Computed values

cubic cobalt monosilicide (space group P2_13), randomly located nitrogen interstitial defects (N_i), concentration of 6.2 per 100 lattice sites, magnetic moments initialized parallel, no lattice vibrations, isotropic average, spin-up and spin-down channels conducting in parallel by PBEsol + Kubo-Greenwood (remark: not checked against measurements; spin mixing could raise it; unreliable and perhaps mostly an artifact, as the method gives even the perfect crystal a sizable resistivity; the host has few or slow carriers, so it may be off severalfold) => residual electrical resistivity 402 μΩ·cm, residual electrical resistivity normalized by defect concentration 64 μΩ cm per % of sites
amorphous Mo48Si12N40, melt-quenched, atoms at rest by r2SCAN + Kubo-Greenwood on PBEsol geometries (remark: this method missed its lab check on glasses; quenched so fast that a real film may be bonded otherwise; a learned potential made the glass) => residual electrical resistivity 245 μΩ·cm
cubic scandium trialuminide (space group Pm-3m), randomly located fluorine interstitial defects (F_i), defect-to-lattice-site ratio 12.0:100, frozen ions, orientationally averaged by LDA + Kubo-Greenwood on PBEsol geometries (remark: not checked against measurements; the interstitials may not be on their most stable site; not fully relaxed) => residual electrical resistivity 120 μΩ·cm, residual electrical resistivity normalized by defect concentration 10 μΩ cm per % of sites
cubic aluminium (space group Fm-3m), randomly distributed substitutional Ru on Al sites, defect-to-lattice-site ratio 12.0:100, frozen ions, orientationally averaged by r2SCAN + Kubo-Greenwood on PBEsol geometries => residual electrical resistivity 71.4 μΩ·cm, residual electrical resistivity normalized by defect concentration 5.9 μΩ cm per % of sites
orthorhombic titanium disilicide (space group Fddd), randomly distributed substitutional Pd on Ti sites, 9% of Ti sites, equivalent to 2.9 per 100 total lattice sites, no thermal vibrations, isotropic average by PBEsol + Kubo-Greenwood => residual electrical resistivity 122 μΩ·cm, residual electrical resistivity normalized by defect concentration 43 μΩ cm per % of sites
cubic molybdenum (space group Im-3m), randomly distributed substitutional F on Mo sites, defect-to-lattice-site ratio 3.0:100, frozen ions, orientationally averaged by r2SCAN + Kubo-Greenwood on PBEsol geometries (remark: many defects may have changed form on relaxing) => residual electrical resistivity 29.2 μΩ·cm, residual electrical resistivity normalized by defect concentration 9.7 μΩ cm per % of sites
NiSi (space group Pnma), randomly placed Al atoms on Si sites, 6.2 per 100 lattice sites, or 12% of the Si sites, atoms at rest, averaged over directions by r2SCAN + Kubo-Greenwood on PBEsol geometries (remark: over 15% unsure, as the sampled cells differ; the extrapolation to zero broadening is over 20% unsure) => residual electrical resistivity 15.0 μΩ·cm, residual electrical resistivity normalized by defect concentration 2.4 μΩ cm per % of sites
Mo36Si24C40 (amorphous), static configuration from a melt quench by r2SCAN + Kubo-Greenwood on PBEsol geometries (remark: this method missed its lab check on glasses; glasses richer in Si come out far too low; some light atoms bonded to each other; a learned potential made the glass) => residual electrical resistivity 260 μΩ·cm
Ta24Ti36N40 (amorphous), static configuration from a melt quench by r2SCAN + Kubo-Greenwood on PBEsol geometries (remark: this method missed its lab check on glasses; a learned potential made the glass) => residual electrical resistivity 224 μΩ·cm
Ru48Ta12N40 (amorphous), static configuration from a melt quench by LDA + Kubo-Greenwood on PBEsol geometries (remark: the same calculation in r2SCAN missed its lab check on glasses; some light atoms bonded to each other; a learned potential made the glass) => residual electrical resistivity 195 μΩ·cm
tetragonal Ru2Al3 (space group I4/mmm), randomly located nitrogen interstitial defects (N_i), defect-to-lattice-site ratio 6.0:100, frozen ions, orientationally averaged by r2SCAN + Kubo-Greenwood on PBEsol geometries (remark: not checked against measurements; over 15% unsure, as the sampled cells differ; the cells have too few levels near the Fermi level for a sure extrapolation; the true value may be far higher, owing to localization) => residual electrical resistivity 326 μΩ·cm, residual electrical resistivity normalized by defect concentration 54 μΩ cm per % of sites
cubic copper (space group Fm-3m), randomly distributed substitutional Ga on Cu sites, defect-to-lattice-site ratio 2.9:100, frozen ions, orientationally averaged by PBEsol + Kubo-Greenwood => residual electrical resistivity 2.9 μΩ·cm, residual electrical resistivity normalized by defect concentration 1.0 μΩ cm per % of sites